[r²SCAN molecular dynamics] initially clean Cu(111) surface with F at a coverage of 1.5 × 10¹⁴ cm⁻², recoil ejection of CuF from the surface, kick along the outward normal to the group CuF as a whole with ligands that it shared with its neighbours, which has 9 Cu-Cu and 2 F-Cu bonds to the surface and whose Cu lies 1.40 Å below the highest atom, 0.66 nm² cell at 0 K (remark: not checked against measurements): outward kinetic energy left to the CuF once it has escaped (estimated after a recoil of 7.609 eV) = 2.60 eV